Simulation summary

| Formula | Space group | Method | Average volume per atom [Å3/atom] |
|---|---|---|---|
| tetragonal AlLaPt | P4/nmm, no. 129 | DFT (PBEsol) | 21 |
| trigonal ZrTi2Ni3Si3 | P3m1, no. 156 | DFT-LDA | 14 |